| formula | symmetry | method | remark | result |
|---|---|---|---|---|
| Nb3MgSe6 | P6_322 | r2SCAN meta-GGA | - | interband contribution to ε_2 at 3 eV 9.0; interband contribution to ε_2 at 5 eV 11 |
| Rb2Mn3O4 | C2/c | r2SCAN+U | - | dE_g/dP 27.4 meV/GPa; computed change in band gap per unit volumetric strain -1.40 eV; computed V(∂E_g^dir/∂V) -1.91 eV; log-log slope of magnetic moment versus volume 0.10; bulk modulus B 51.2 GPa |
| InBaGe2 | Pnma | r2SCAN meta-GGA | - | interband contribution to ε_2 at 0.5 eV 43; interband contribution to ε_2 at 0.75 eV 27; interband contribution to ε_2 at 1 eV 22; interband contribution to ε_2 at 1.25 eV 21; interband contribution to ε_2 at 1.5 eV 19; interband contribution to ε_2 at 2 eV 24 |
| Ho4NiGa12 | Im-3m | r2SCAN meta-GGA | - | ⟨q_Bader⟩(Ho) 1.42 e; ⟨q_Bader⟩(Ni) -0.48 e; ⟨q_Bader⟩(Ga) -0.43 e |
| Li8NpO6 | R-3 | r2SCAN meta-GGA | - | E_f -2.3 eV atom⁻¹ |
| Al8O5(BO4)(BO3)3 | C2/m | r2SCAN with spin–orbit coupling | - | spin splitting ΔE_VB 0.00 meV; valence-band spin-splitting coefficient α 0.00 eV Å; spin splitting of the conduction band 0.00 meV; CB spin-splitting coefficient α 0.00 eV Å |
| TlNaS2O7 | P-1 | r2SCAN shifted to the HSE06 gap | - | direct optical absorption onset E_onset at 1 μm⁻¹ 6.45 eV; computed absorption threshold measured from the band-gap energy 0.14 eV; direct optical absorption onset E_onset at 10 μm⁻¹ 6.83 eV; linear absorption coefficient (direct transitions, 589 nm) 0.00 per μm; ideal PCE at 0.5 μm absorber thickness (direct transitions only) 0.0 % |
| Li2Ca3Cl8 | Cmce | r2SCAN+rVV10 shifted to the HSE06 gap | - | long-wavelength refractive index 1.64; optical dielectric constant 2.70; refractive index at 589 nm 1.66; optical anisotropy Δn in the long-wavelength limit 0.013; Δn(589 nm) 0.014; Abbe number 50 |
| Zn2Mg6Ba | P4/mmm | r2SCAN meta-GGA | - | G 19.0 GPa; elastic modulus (E) 48.6 GPa; Poisson ratio 0.28; mass per unit volume 3.12 g/cm^3; bulk modulus B 36.7 GPa; elastic anisotropy (universal index) 4.0 |
| Rh7Sr3B2 | R-3m | r2SCAN meta-GGA | - | ⟨q_Bader⟩(Sr) 1.30 e; ⟨q_Bader⟩(Rh) -0.57 e; ⟨q_Bader⟩(B) 0.05 e |
| Ir3NiY2Si4 | P-4m2 | r2SCAN meta-GGA | metallic, and in good metals electrons carry most of the heat | B/G 3.04; longitudinal elastic wave velocity (v_l) 5.20 km/s; transverse sound velocity 2.49 km/s; Debye velocity 2.80 km/s; Debye temperature 329 K; minimal lattice thermal conductivity (k_min) 0.88 W/m·K |
| Nb2Ba5O10 | Cmc2_1 | r2SCAN meta-GGA | - | dE_g/dP -52.9 meV/GPa; computed change in band gap per unit volumetric strain 3.66 eV; computed V(∂E_g^dir/∂V) 3.10 eV; bulk modulus B 69.2 GPa |
| BeN2H6Cl2 | P2_1/c | HSE06 hybrid DFT | - | computed E_g 6.9 eV |
| CsRbAuCl | R3m | r2SCAN+rVV10 | - | splitting of the top two valence bands 0.96 eV |
| D022 Ga3Ta | - | r2SCAN meta-GGA | - | electric field gradient V_zz at Ta -15.7 ×10²¹ V/m²; tantalum electric field gradient (EFG) asymmetry parameter 0.00; unsigned quadrupole coupling constant (QCC) of Ta 1205 MHz; maximum tantalum nuclear quadrupole resonance (NQR) frequency 258 MHz |
| AlCa4P | P2/c | r2SCAN meta-GGA | - | E_f -0.6 eV atom⁻¹ |